Computed values

1. CaCu5-type Cu$_5$La: DFT (PBEsol) lattice parameter along the a axis 5.1026 Å, c-axis length 4.0333 Å; vs observed: a = 5.169 Å (CaCu5 type)
2. isolated Si atom on a single MoS$_2$ layer: HSE06+D3(BJ)//r²SCAN+rVV10 (remark: not checked against measurements; functionals disagree on its spin) E$_{ads}$ (vs. isolated atom, negative = bound) -1.662 eV
3. C15 Mo$_2$Zr, r²SCAN geometry: DFT (r2SCAN) mean Fermi velocity v$_F$ 6.35 ×10⁵ m/s
4. isolated slab with 3 metal-atom layers built from bulk ferroelectric Pca21 ZrO$_2$ in the (111) orientation, polar axis ∥ c, bare, relaxed in-plane cell, as-cut areas, +/− faces defined by as-cut P: HSE06 on r²SCAN+rVV10 geometries (remark: not checked against measurements; the film left that phase as it relaxed, and what it became depends on the search; the k-mesh can miss a band edge) ionisation energy of the positively polarised face 8.14 eV, ionisation potential at the negatively polarised face 8.14 eV, electron affinity of the positive polar surface 2.50 eV, EA of the negatively polarized surface 2.50 eV, calculated E$_g$ (counting any surface states) 5.64 eV
5. elementary step CH$_3$C(C)CHC(CH$_2$)CH$_2$* + O* → CH$_3$C(C)CC(CH$_2$)CH$_2$* + OH* on Ru(10$\bar{1}$5): harmonic transition-state theory on RPBE//rev-vdW-DF2 log10 of the forward reaction rate per site in s⁻¹ at unit coverages and 200 °C -4.2, log10 of the forward reaction rate per site in s⁻¹ at unit coverages and 300 °C -1.1, log10 of the forward reaction rate per site in s⁻¹ at unit coverages and 400 °C 1.1, log10 of the backward rate constant in site⁻¹ s⁻¹ at 300 °C and unit coverages 1.9
6. bixbyite diindium trioxide, titanium replacing indium neighboring interstitial oxygen, charge 0, spin 1/2, on the In site with 6 O at a mean 2.19 Å, about C1 symmetry, nucleus: O with 1 Ti at 2.10 Å, 3 In at 2.12 to 2.23 Å and 1 O at 2.40 Å, 2.4 Å from the atom with the most spin: PBEsol on HSE06 geometries (remark: this charge is never the stable one) ¹⁷O isotropic hyperfine coupling constant -11.3 MHz, axial component of the ¹⁷O hyperfine tensor, (A∥ − A$_{iso}$)/2 -7.31 MHz, net spin within the atom's Voronoi cell 0.044 electrons
7. a-HfO$_2$ with a surface OH coverage of 6.7 per nm², reaction O-H* + Hf(NMe2)4 → O-Hf(NMe2)3* + HNMe2 (Hf(NMe2)4 = tetrakis(dimethylamido)hafnium) at a full inhibitor layer of pyrrole (bound by pyrrole + OH* → C4H4N* + H2O; 3.3 per nm²), surface cell area 1.19 nm²: ωB97M-V//r²SCAN+rVV10 (remark: not checked against measurements; an unconfirmed saddle; one patch of a glass that a learned potential made) energy of the transition state with respect to the separated reactants -0.49 eV, activation barrier relative to the adsorbed state 0.64 eV, change in transition-state energy due to the inhibitor (inhibited − uninhibited, most favorable site on each) 1.64 eV
8. α-aluminum(III) oxide, zinc replacing aluminum neighboring an oxygen vacancy defect, charge -1, atom: Al with 5 O at 1.80 to 2.00 Å, 2.0 Å from the defect: DFT (r2SCAN) ground-state partial charge on aluminum from Bader analysis 2.48 e, defect-induced change in the Bader charge on aluminum -0.04 e
9. In-Zn-O in the amorphous phase (In:Zn at. ratio 1:3), Zn atom (bonded to 4 O; 3.73 Å from the defect) at an O vacancy (charge 0; the missing O was bonded to 1 In and 3 Zn; nearest metals In at 1.7 Å, Zn at 1.8 Å, Zn at 1.9 Å, Zn at 2.3 Å and Zn at 3.4 Å): DFT (r2SCAN) (remark: such values missed their lab check; a learned potential made the glass) nuclear quadrupole coupling constant C_Q of ⁶⁷Zn 29.1 MHz, EFG asymmetry parameter η 0.11
10. the reaction CH2OH* → CHOH* + H* on Si-terminated NbSi2(10-12): r²SCAN+rVV10//rev-vdW-DF2 (remark: not checked against measurements; the surface itself rearranges) ΔE$_{rxn}$ (species adsorbed separately) 0.33 eV
11. interstitial O at the Σ75 (3 $\bar{4}$ 0)/(2 $\bar{1}$1 10) 52.2° asymmetric grain boundary in CsCl-type NiAl, stability rank 73 (of 141 sites, from the most stable down) by ML interatomic potential, 0.81 solute atoms per nm² of area: r²SCAN + Landauer transport (remark: this method missed its lab check on pure metals' clean boundaries; it moved off that site as it relaxed; may depend on the cell's size; may not be converged) Δγ$_{GB}$ (specific resistance change from the clean GB) 0.091 fΩ m², ASR (area-specific resistance) 0.813 fΩ m², mean electron reflectance with the (3 $\bar{4}$ 0) grain as the incident side 45.3 %, mean electron reflectance with the (2 $\bar{1}$1 10) grain as the incident side 45.8 %, specific Landauer conductance (per unit area) 0.5607 ×10¹⁵ S/m²
12. amorphous InGaZnO4 (cooled at 3 K/ps), O atom (bonded to 3 In and 1 Ga; 3.90 Å from the defect) at interstitial H (charge -1; as a hydroxyl; nearest metals Ga at 2.4 Å, In at 2.5 Å, In at 2.8 Å, In at 3.2 Å and Zn at 3.3 Å): DFT (r2SCAN) (remark: not checked against measurements; a learned potential made the glass; it may ionize in a larger cell; metals trap two of the electrons, and in HSE06 such forms are almost never as stable as charge +1; includes a lasting rearrangement of the glass; without the cell's charged background, about 0.2 eV higher per unit of positive charge; with the core hole its sign may differ) ΔE$_B$(O 1s, initial state) with respect to the pristine-film O average -0.30 eV, ΔE$_B$(O 1s, initial state) with respect to the same site in the defect-free cell -0.05 eV
13. gaseous SiO, 10 Pa in 100 Pa of N2: unimolecular rate theory on r²SCAN-D4//PBE0-D3(BJ) (remark: the same calculation in ωB97M-V missed its lab check on main-group rates) upper bound on the total one-step unimolecular decomposition rate constant, as log10(k/s⁻¹), at 100 °C -101.5, upper bound on the total one-step unimolecular decomposition rate constant, as log10(k/s⁻¹), at 200 °C -78.6, upper bound on the total one-step unimolecular decomposition rate constant, as log10(k/s⁻¹), at 300 °C -63.7, upper bound on the total one-step unimolecular decomposition rate constant, as log10(k/s⁻¹), at 400 °C -53.2
14. NiSi$_2$ (nickel disilicide) [Fm$\bar{3}$m], cobalt replacing silicon: DFT (r2SCAN) (remark: the real crystal may never be dilute in its defects; its electronic state is unsure) ΔV$_{rel}$, 192-site supercell -8.3 Å^3, distance from the point-defect atom to the closest silicon atom 2.49 Å, net atomic charge of the Co defect atom from Bader analysis -0.09 e
15. wurtzite GaN alloyed with Y at 50% of the cation sites, zero stress, one Ga$_{24}$Y$_{24}$N$_{48}$ special quasirandom structure (SQS), single-domain: r²SCAN+rVV10 clamped-ion contribution to the piezoelectric constant e33 -0.61 C/m2, relaxed-ion minus clamped-ion piezoelectric constant e33 3.17 C/m2, clamped-ion elastic constant C33 296 GPa
16. GaN, layered hexagonal, buckling suppressed by constraint, La dopant on 33.3% of cation sites, epitaxially strained to the (0001) plane of the wurtzite phase at +3% biaxial strain, single Ga$_{32}$La$_{16}$N$_{48}$ SQS: r²SCAN+rVV10 (remark: not checked against measurements) unit-cell edge length a 3.534 Å, unit-cell parameter c 5.483 Å
17. Rh(C$_2$H$_4$)(PF$_3$)$_2$* on Rh(111): optB88-vdW//rev-vdW-DF2 (remark: the same calculation in rev-vdW-DF2 missed its lab check) E$_f$ [Rh(s)/CH$_4$(g)/HF(g)/PH$_3$(g)/H$_2$(g) references] -4.01 eV
18. OH-terminated amorphous SiO$_2$ (4.1 OH/nm²), reaction O-H* + O-Hf(NEt2)3* → (O)2Hf(NEt2)2* + HNEt2 (later ligand exchange; following O-H* + Hf(NEt2)4 → O-Hf(NEt2)3* + HNEt2; the grafted Hf is bonded to one O of the surface), 1.45 nm² supercell: rev-vdW-DF2//r²SCAN+rVV10 (remark: not checked against measurements; may be largely strain; one patch of a glass that a learned potential made) reaction energy including product desorption 0.00 eV, energy of reaction to the adsorbed products (desorption not included) -0.48 eV, desorption energy of the gas-phase product 0.49 eV
19. amorphous Ga-Zn oxide (Ga:Zn = 1:5), Zn atom (bonded to 4 O; 2.39 Å from the defect) at interstitial H (charge -1; as a hydroxyl; nearest metals Zn at 2.4 Å, Zn at 2.4 Å, Zn at 2.6 Å, Zn at 2.6 Å and Zn at 2.7 Å): DFT (r2SCAN) (remark: such values missed their lab check; a learned potential made the glass; metals trap two of the electrons, and in HSE06 such forms are almost never as stable as charge +1; includes a lasting rearrangement of the glass) nuclear quadrupole coupling constant C_Q of ⁶⁷Zn -14.6 MHz, EFG asymmetry parameter η 0.66
20. MoSi2-type ZnTi$_2$: optB88-vdW//rev-vdW-DF2 (remark: not checked against measurements) E$_{form}$ -0.16 eV atom⁻¹
21. the gas-phase dissociative ionization e⁻ + SeCl(NH2) → Se(NH2)⁺ + Cl + 2 e⁻: PBE0-D3(BJ)//ωB97X-D3(BJ) (remark: not checked against measurements) thermochemical threshold at 0 K 11.19 eV
22. Ru_4/θ-TaN(0001) with 1 ML NH occupying the next N sites, most stable three-dimensional or standing geometry: DFT (PBEsol) (remark: an idealized termination) shortest Ru-Ru bond length in the cluster 2.22 Å, shortest adsorbate–N(surface) distance 2.01 Å, Bader net charge on the supported cluster (positive = electron-deficient) 0.65 e, Σm_Hirshfeld over the cluster atoms (spin only) 3.6 Bohr magnetons, E$_{adh}$ (vs. isolated cluster at its as-adsorbed geometry, positive if bound) 4.23 eV
23. tellurium-I, substitutional iodine: hybrid DFT (HSE06) (remark: an unsure finite-size correction; spin-orbit coupling matters here, and is left out; a less sure level; this method missed its lab check) (+1/0) donor level above the valence band 0.63 eV, (+1/0) donor level below the conduction band 0.09 eV
24. gas-phase reaction Ta(CH2Ph)Cl4 → TaCl4 + CH2Ph: CCSD(T)//PBE0-D3(BJ) bond strength as the dissociation enthalpy at T = 298 K 197.5 kJ mol⁻¹
25. gaseous iPrCp, name: isopropylcyclopentadienyl radical: ωB97M-V//ωB97X-D3(BJ) (remark: spin-contaminated) energy of the optimised, rearranged cation relative to the vertically ionised molecule -0.86 eV
26. In-Ga-Zn oxide (amorphous, 5:1:6 metal atomic ratio), O atom (bonded to 1 In and 3 Zn; 3.40 Å from the defect) at an O vacancy holding one H (charge -1; as H on metal; the missing O was bonded to 1 In, 1 Ga and 2 Zn; nearest metals Zn at 1.9 Å, Ga at 1.9 Å, In at 2.2 Å, Zn at 2.3 Å and Zn at 3.4 Å): DFT (r2SCAN) (remark: not checked against measurements; a learned potential made the glass; it may ionize in a larger cell; metals trap two of the electrons, and in HSE06 such forms are almost never as stable as charge +1; without the cell's charged background, about 0.2 eV higher per unit of positive charge; with the core hole its sign may differ) ΔE$_B$(O 1s, initial state) with respect to the pristine-film O average 0.33 eV, ΔE$_B$(O 1s, initial state) with respect to the same site in the defect-free cell -0.10 eV
27. gas-phase dissociation Mo(EtCp)2H → Mo(EtCp)H + EtCp: r²SCAN-D4//ωB97X-D3(BJ) (remark: not checked against measurements; a ground state's spin is unsure) BDE(0 K) 4.80 eV
28. Zn and Zr co-doped wurtzite AlN (12.5% and 12.5% of cation sites, respectively), zero stress, one Al$_{36}$Zn$_6$Zr$_6$N$_{48}$ special quasirandom structure (SQS): DFT (r2SCAN) c-axis longitudinal acoustic velocity with piezoelectric stiffening 8.81 km/s
29. Fe (elemental iron) [Im$\bar{3}$m], under [111] uniaxial tensile stress: DFT (PBEsol) (remark: not checked against measurements; approximate; only a few wavevectors were tested) Cauchy stress at the first lattice instability (elastic type) 31.5 GPa, relative elongation ΔL/L$_0$ at the first loss of stability 23.5 %
30. zero-bias junction of FE Hf$_{0.5}$Zr$_{0.5}$O$_2$(001) (Pca2_1) with Ti-terminated TiN(111) on both sides, 8 cation planes thick, ordered alloy, rock-salt TiN strained to fit the film, abrupt single-domain model, polarization counted from cubic fluorite, polarized from bottom to top, with one O vacancy between cation planes 5 and 6 from the bottom, on a site that is fourfold in the bulk, one per 79 Å², neutral cell: RPBE on r²SCAN+rVV10 geometries (remark: not checked against measurements; the film became distorted at an interface) vacancy creation energy referred to O$_2$ at 0 K, with no correction 5.41 eV
31. H-terminated Si(001)-(2×1) except at the reaction site, reaction Si3H8(g) → Si2H5* + SiH3* (dissociative adsorption) at the two atoms of one dimer (bare Ge and bare Ge), 2.36 nm² supercell: transition-state theory on rev-vdW-DF2//r²SCAN+rVV10 (remark: r2SCAN+rVV10 missed its lab check on barriers) base-10 logarithm of the rate constant (s⁻¹) at 800 °C, with the adsorbed state as the initial state 9.3, base-10 logarithm of the rate constant (s⁻¹) at 1000 °C, with the adsorbed state as the initial state 9.7
32. amorphous WO3 with 4.1 OH per nm² (a model of tungsten's native oxide) versus methylated amorphous SiO2 (a model of SiOCH), with 2.8 Si-CH3 and 1.4 OH per nm², initial uptake of bis(ethylcyclopentadienyl)ruthenium after the inhibitor (dimethylamino)trimethylsilane (100 Pa; a layer with a one-molecule gap in each cell wherever it stays, which leaves SiOCH with none), precursor gas at 10 Pa: transition-state theory on optB88-vdW//r²SCAN+rVV10 (no better than guessing on published processes) (remark: r2SCAN+rVV10 missed its lab check on sticking probabilities; first steps on ideal surfaces, not a film's selectivity; one patch of a glass that a learned potential made; the slab may have a lower form; this approach missed its lab check on selectivity; uptake on SiOCH may be too high; uptake on oxidised W may be too low) log10 of the uptake rate ratio, surface-oxidized W versus SiOCH, 250 °C -6.6, log10 of the uptake rate ratio, surface-oxidized W versus SiOCH, 350 °C -6.4